{"compound": "bixbyite In2O3", "space_group": "Ia-3", "system": "C on O's site, charge +3, spin 1/2, about C1 symmetry, nucleus: In with 5 O at 2.11 to 2.18 Å, 3.32 Å from the atom with the most spin", "method": "DFT-HSE06", "remark": "this charge is never the stable one; the isotropic part lacks core polarization", "¹¹⁵In isotropic hyperfine constant [MHz]": 925, "axial component of the ¹¹⁵In hyperfine tensor, (A∥ − a_iso)/2 [MHz]": 35.8}